Simulation summary

With r²SCAN+rVV10, we obtain for rhombohedral BaIn2Sb2 (R-3m) a bulk elastic modulus of 40 GPa.
Calculations on monoclinic LuYMgSnO6 (Pc) with r2SCAN meta-GGA yield a bulk elastic modulus of 163 GPa.
With r²SCAN+U, we obtain for cubic LaCu7O12 (Im-3) a bulk elastic modulus of 195 GPa.
With r2SCAN meta-GGA, we obtain for FeRhAl2 (I4/mmm) a bulk elastic modulus of 169 GPa.